Computed values

[HISS] H-decorated V_S near the interface between amorphous SiO2 and monolayer MoS2, 1.5 Å into the monolayer MoS2 from interface 1 (remark: one site in one model; shallow levels aren't counted): stable defect charge at EF = EV of 1L-MoS2 = 1 e, net charge of the most stable defect state when the Fermi level is aligned with the CBM of the MoS2 monolayer = -1 e
[one-shot HSE06 on r2SCAN+rVV10 orbitals and geometries] substrate-free film of 7 cation planes cut parallel to (100) from a halite-type MgO crystal (Fm-3m), 3×3 cell, bare, doped with 1 Ba for Mg per 79 Å² cell, dopants in the middle layers (remark: not checked against measurements; the k-mesh can miss a band edge): ionisation potential averaged over the two faces = 5.71 eV, EA (average of both surfaces) = 1.17 eV, computed band gap Eg (counting any surface states) = 4.55 eV
[r²SCAN] amorphous indium zinc oxide with an atomic In:Zn ratio of 5:1, In atom (bonded to 6 O; 3.89 Å from the defect) at interstitial H (charge -1; as H on metal; nearest metals In at 1.8 Å, In at 2.2 Å, In at 2.8 Å, In at 3.0 Å and In at 3.3 Å) (remark: not checked against measurements; a learned potential made the glass; the structure isn't a minimum in HSE06; usually not the lowest form at this charge; without the cell's charged background, about 0.2 eV higher per unit of positive charge; with the core hole its sign may differ): initial-state indium 1s core-electron binding energy minus its mean value in the film without defects = -0.17 eV, In 1s binding energy shift without final-state effects, relative to the same atom in the absence of the defect = -0.08 eV
[ωB97X-D3(BJ)] gaseous CoCp(CO)(NMe3), name: carbonyl(cyclopentadienyl)(trimethylamine)cobalt (remark: a ground state's spin is unsure): Hirshfeld spin on the bound CO = -0.08, Hirshfeld spin population of the NMe3 ligand = 0.06
[r²SCAN] amorphous indium gallium oxide with an atomic In:Ga ratio of 2:1, In atom (bonded to 5 O; 2.89 Å from the defect) at an O vacancy (charge +2; the missing O was bonded to 2 In and 1 Ga; nearest metals In at 2.0 Å, In at 2.1 Å, Ga at 2.4 Å, In at 2.9 Å and Ga at 3.4 Å) (remark: such values missed their lab check, which had only other elements; a learned potential made the glass; includes a lasting rearrangement of the glass): C_Q(¹¹⁵In) = 390 MHz, η (EFG) = 0.49
[PBE0-D3(BJ) on r2SCAN+rVV10 geometries] amorphous Hf2Si2O5N2, one N2 molecule, at one cell's bottleneck, in a ring of 3 Hf, 1 Si, 3 N and 1 O atoms, centred 2.15 Å from the nearest atom of the undisturbed glass, closest contact N to N 2.34 Å (remark: not checked against measurements; a learned potential made the glass; for the intact gas, which may also react with the glass; the gas is partly an ion, which semilocal DFT favours): ETS − E_gas for permeation (TS: highest point of the easiest path through the glass, gas: free-gas reference state) = 2.99 eV, diffusion activation energy ED (maximum along the most favourable pathway through the glass, measured from the most stable site) = 2.85 eV
[HSE06-D3(BJ)//r2SCAN+rVV10] bare (110) surface of InAs, etch step HCl(g) → Cl (on 1 In) + H (on 1 As) (HCl splitting its H-Cl bond, starting over In and As), 1.57 nm² cell (remark: its k-points omit Γ, so the gap may be too wide): computed thin-slab energy gap before the reaction step, taking surface states into account = 1.99 eV, slab valence band maximum (VBM) including surface states, relative to vacuum, before reaction = -5.54 eV, lowest unoccupied level of the slab relative to the vacuum level before reaction = -3.55 eV, computed thin-slab energy gap at the reaction saddle point, taking surface states into account = 2.01 eV, computed electronic gap of the thin slab model with surface-bound products, counting surface states = 1.99 eV
[RPBE//r2SCAN+rVV10] clean InP (110) facet, reaction Al (adatom) + In (top layer) → Al (top layer) + In (adatom) (an adatom's exchange into the top layer), 1.47 nm² cell (remark: not checked against measurements): backward barrier, largest climb from a minimum to a saddle = 1.76 eV
[rev-vdW-DF2] *MoOCl4 → *MoCl4 + *O on Mo(321) predosed with aluminum to 5.4 atoms nm⁻², 1.11 nm² cell (remark: this method missed its lab check on clean surfaces' barriers; the clean surface's value is doubtful): transition-state energy relative to that on the clean surface, both referenced to the gas phase = 1.83 eV
[rev-vdW-DF2//r2SCAN+rVV10] alpha-cristobalite SiO2 (101) surface, single silanol coverage 4.9 /nm², reaction O-Sb(OEt)2* + Sb(SiMe3)3 → O-Sb(OEt)(Sb(SiMe3)2)* + SiMe3(OEt) (ligand swap with a co-reactant; following O-H* + Sb(OEt)3 → O-Sb(OEt)2* + EtOH; the grafted Sb is bonded to one O of the surface), 1.63 nm² cell (remark: not checked against measurements): activation energy from the adsorbed state = 1.20 eV, ΔETS with reactants at infinite separation as reference = 0.42 eV, Eb,rev referenced to the adsorbed products = 0.92 eV
[HSE06] ZnO, Ir atom occupying a Zn lattice site, charge +2, spin 1/2, about Cs symmetry, nucleus: Zn with 4 O at 1.94 to 2.01 Å, 3.5 Å from the atom with the most spin, mean of 2 alike (remark: sensitive to the k-mesh; the isotropic part lacks core polarization): principal component of A(⁶⁷Zn) with the smallest absolute value = 8.34 MHz, principal component of A(⁶⁷Zn) with the second-largest absolute value = 9.00 MHz, largest-magnitude principal value of the ⁶⁷Zn hyperfine tensor = 13.5 MHz
[DD-PBE0 on HSE06 geometries] AlN, N-site vacancy neighboring a Zr atom occupying an Al lattice site, charge 0, spin 1, about Cs symmetry, nucleus: Al with 3 N at 1.89 to 1.92 Å, 2.84 Å from the atom with the most spin: e²qQ/h of ²⁷Al = 7.00 MHz, Voronoi spin population of the atom = 0.201 electrons
[r2SCAN+rVV10] zero-bias MIM junction of FE Hf0.5Zr0.5O2(001) (Pca2_1) with W(110) on both sides, 8 cation planes thick, ordered alloy, bcc W strained to fit the film, abrupt single-domain model, polarization counted from cubic fluorite, with Sr in place of all the outermost cations and 1 O removed for each outermost cation at its top interface, polarized away from the top interface, at the interface that the polarization points toward (remark: not checked against measurements): areal density of contacts between hafnium in the film and tungsten in the electrode = 15.1 per nm², length of the shortest contact between hafnium in the film and tungsten in the electrode = 2.84 Å, average Hf–W contact length (Hf in the film, W in the electrode) = 3.29 Å
[HSE06 on r2SCAN geometries] amorphous indium zinc oxide with an atomic In:Zn ratio of 1:2, O atom (bonded to 1 In and 3 Zn; 3.25 Å from the defect) at an O vacancy (charge 0; the missing O was bonded to 2 In and 2 Zn; nearest metals In at 1.5 Å, Zn at 1.9 Å, Zn at 2.4 Å, In at 2.5 Å and Zn at 2.9 Å) (remark: such values missed their lab check; a learned potential made the glass; includes a lasting rearrangement of the glass): oxygen-17 quadrupolar coupling C_Q = 3.14 MHz
[LDA on r2SCAN+rVV10 geometries] a free-standing (010) film of 6 cation layers cut from polar orthorhombic (Pca21) Hf0.5Zr0.5O2, polar axis c, Hf and Zr in alternate planes, bare (remark: not checked against measurements; it may have no barrier to the lower form; only metastable): surface energy σ (mean of both faces) = 2.02 J m-2, energy above the bulk monoclinic (P21/c) polymorph = 602.7 meV per cation, absolute vacuum-level difference between the two surfaces = 0.00 eV
[HSE06 on r2SCAN+rVV10 geometries] planar-constrained hexagonal h-Al0.67Sc0.33N with 2.08% of the cations replaced by Ca and 2.08% by Ti, stress-free, one quasi-random Al30Sc16TiCaN48 cell (remark: this method missed its lab check): computed band gap Eg (counting any defect levels) = 2.65 eV
[DD-PBE0 on HSE06 geometries] cubic Y2O3, Zr atom occupying an Y lattice site neighboring a F atom occupying an O lattice site, charge +1, spin 1/2, on the Y site with 6 O at a mean 2.28 Å, about C1 symmetry, nucleus: O with 4 Y at 2.24 to 2.31 Å, 4.19 Å from the atom with the most spin: ¹⁷O hyperfine coupling (Axx + Ayy + Azz)/3 = -9.01 MHz, electron–nuclear dipolar coupling constant T for ¹⁷O (A∥ = A_iso + 2T) = -2.87 MHz, ¹⁷O CQ = -0.79 MHz, Voronoi spin population of the atom = 0.046 electrons
[DD-PBE0 on HSE06 geometries] C (space group Fd-3m), W substitutional, charge +1, spin 1/2, about D2d symmetry, nucleus: C with 4 C at 1.53 to 1.56 Å, 2.97 Å from the atom with the most spin, mean of 4 alike: A_iso(¹³C) = -1.51 MHz, ¹³C anisotropic hyperfine parameter b (A∥ = a + 2b) = 0.55 MHz, Voronoi spin population of the atom = -0.001 electrons
[LAK on r2SCAN geometries] amorphous In-Ga-Zn-O (In:Ga:Zn = 3:2:1), Ga atom (neighbours O at 1.92, 1.92, 1.93, 1.94 and 2.02 Å; nearest metal Zn at 3.11 Å; 4.55 Å from the defect) at an O vacancy with one H 2.8 Å away (charge 0; as H on metal; the missing O was bonded to 1 In, 1 Ga and 2 Zn; the metals nearest to the vacant site are Ga at 2.0 Å, In at 2.0 Å, Zn at 2.2 Å, Zn at 2.5 Å and In at 3.6 Å) (remark: a learned potential made the glass; it may ionize in a larger cell; this form is never the stable one in HSE06): l = 0 component of the spin population in the atom's PAW augmentation sphere = 0.005 electrons, p-electron spin moment of the atom within its PAW sphere = 0.005 electrons, on-site d spin population (PAW sphere) = 0.002 electrons
[rev-vdW-DF2] reaction Pt(CH3)2(CO)2* → Pt(CH3)2(CO)* + CO* on Si-terminated PtSi(011) (axes b < a < c) precovered with 17.7 Pt per nm², 1.58 nm² cell: r(Pt···C) of the scissile bond in the transition structure = 2.48 Å, TS imaginary mode frequency with a frozen slab (absolute value) = 108 cm-1, Bader charge on the adsorbate in the transition state (net) = 0.01 e, ΔZPE‡ (forward) = -0.02 eV
[r2SCAN-D4//ωB97X-D3(BJ)] gas-phase dissociative electron attachment e⁻ + ScCl2(NHtBu) → ScCl(NHtBu) + Cl⁻ (remark: not checked against measurements): thermodynamic threshold energy at 0 K = 1.79 eV
[HSE06] θ-Al2O3 (space group C2/m), Hf atom occupying an Al lattice site neighboring a F atom occupying an O lattice site, charge -1, spin 1/2, on the O site with 3 Al at a mean 1.83 Å and the Al site with 6 O at a mean 1.93 Å, about C1 symmetry, nucleus: F with 2 Al at 1.88 to 1.93 Å and 1 Hf at 2.20 Å, part of the defect, 2.2 Å from the atom with the most spin (remark: in a test radical the isotropic part was over 25% off the all-electron value): ¹⁹F isotropic hfc constant = 40.5 MHz, anisotropic hf coupling A_aniso of ¹⁹F (A∥ = A_iso + 2A_aniso) = 34.7 MHz
[rev-vdW-DF2] reaction Ni(dmap)2* → Ni(dmap)* + dmap* on Ni/Si-terminated NiSi(111) precovered with 2.6 H per nm², 1.54 nm² cell, dmap: 1-dimethylamino-2-propoxide (remark: this method missed its lab check on clean surfaces' barriers; the clean surface was searched harder than the layer): transition-state energy relative to that on the clean surface, both referenced to the gas phase = 0.80 eV
[r²SCAN] N_O near the a-Al2O3/a-InGa3Zn2O8 interface, 1.8 Å into the amorphous Al2O3 from interface 1, at a site bonded to 2 Al + 1 Ga (remark: one site in one model; one charge is only metastable; the glass itself may hold the carrier; includes a wider rearrangement of the stack; not converged with the cell's size; the same calculation in HSE06 missed its lab check): thermodynamic charge-state transition energy (+3/+2) measured from the valence band top of amorphous InGa3Zn2O8 = 0.17 eV
[r2SCAN + transition-state theory] H at an interstitial site in amorphous In-Si oxide (In:Si = 14:1 at. ratio), 152-atom sample no. 6 (remark: a learned potential made the glass; the activation energy is too high, to judge by measurements on In-Ga-Zn oxides): diffusion activation energy of the defect (charge state +1, 100–400 °C) = 1.34 eV, log10 of the pre-exponential factor of the diffusion coefficient in cm²/s, q = +1, from 100 to 400 °C = -1.5
[r2SCAN with HSE06 band edges] Si2CN4 (space group Aea2), Pt atom occupying a Si lattice site (remark: such peaks were too low in GaN): luminescence peak if a centre of charge 0 captures an electron radiatively = 2.77 eV
[HSE06 on r2SCAN geometries] low-density non-crystalline InGaZnO4 (mass density 5.53 g/cm³), H atom (neighbours Ga at 1.54 Å (which has 3 O); nearest O at 2.62 and 2.73 Å) at interstitial H (charge -1; as H on metal; nearest metals Ga at 1.5 Å, Ga at 2.7 Å, Ga at 2.8 Å, Ga at 3.2 Å and Zn at 3.3 Å) (remark: such values missed their lab check, which had only other elements; a learned potential made the glass; usually not the lowest form at this charge; includes a lasting rearrangement of the glass): ²H quadrupole coupling constant C_Q = 0.083 MHz, η (EFG) = 0.06
[r²SCAN] Σ27 (115)[1-10] symmetric tilt GB in fcc Cu containing Ni, substituting for Cu, 3.01 solute atoms per nm² (remark: may depend on the cell's size; the solute's site lies off the boundary plane): min. Ni-Cu interatomic distance, d_min = 2.41 Å, minimum Ni-Ni distance = 2.53 Å, net atomic charge of the Ni solute from Bader analysis = -0.09 e, grain boundary expansion relative to the clean boundary, measured along the boundary normal = -0.04 Å
[r²SCAN] amorphous indium zinc oxide with an atomic In:Zn ratio of 1:3, Zn atom (bonded to 4 O; to 5 O without the defect; 2.05 Å from the defect) at an O vacancy (charge +2; the missing O was bonded to 4 Zn; nearest metals Zn at 1.9 Å, Zn at 2.1 Å, Zn at 2.4 Å, Zn at 2.9 Å and Zn at 2.9 Å) (remark: not checked against measurements; a learned potential made the glass; without the cell's charged background, about 0.2 eV higher per unit of positive charge; with the core hole its sign may differ): initial-state zinc 1s core-electron binding energy minus its mean value in the film without defects = 0.19 eV, Zn 1s binding energy shift without final-state effects, relative to the same atom in the absence of the defect = 0.17 eV
[r2SCAN with half a core hole] amorphous In-Ga-Zn oxide (In:Ga:Zn = 1:3:2), O atom (neighbours Ga at 1.83 Å (which has 4 O), Ga at 1.83 Å (4 O), Zn at 1.92 Å (4 O)), defect-free, quenched sample 8, 1 eV broadening, energy scale calibrated to ZnO's measured peak (remark: such values missed their lab check; a learned potential made the glass): O K-edge absorption onset at a cross section of 0.25 Mb = 533.12 eV, O K-edge XAS centroid (528–548 eV) = 539.20 eV, O K-edge XANES peak energy (peak 1 of 2) = 537.6 eV, E_peak (O K-edge XAS, 2nd of 2 peaks) = 544.9 eV
[ωB97M-V//ωB97X-D3(BJ)] the gas-phase oxidative addition Ru(CH2CHCHCH2)(CO)2 + SiH2Cl2 → RuH(CH2CHCHCH2)(SiHCl2)(CO)2 (remark: this method missed its lab check on transition metals' reaction enthalpies; a species has a lower, rearranged form; the bond is only partly broken in the product): reaction free energy ΔG at 100 °C and 1 bar = -69.5 kJ/mol, reaction free energy ΔG at 200 °C and 1 bar = -50.1 kJ/mol, reaction free energy ΔG at 300 °C and 1 bar = -30.8 kJ/mol, reaction free energy ΔG at 400 °C and 1 bar = -11.6 kJ/mol
[ωB97M-V/C-PCM//B3LYP-D4] the aqueous reaction SiF(OH)2(CH3) + H3PO4 → CH4 + SiF(OH)2(OP(O)(OH)2), undissociated molecules at 1 mol/L in pure water, no explicit solvent (remark: checked against only a few measurements): ΔG of reaction (25 °C) = -88.0 kJ/mol